Simulation summary

Crystal & Space group & Method & net magnetic moment μ [Bohr magnetons per atom] \\
\hline
EuY2O4I & P4/mmm & LDA+U+SOC & 0.75 \\
CoAl$_4$As$_4$Se & R3m & PBEsol+SOC & 0.28 \\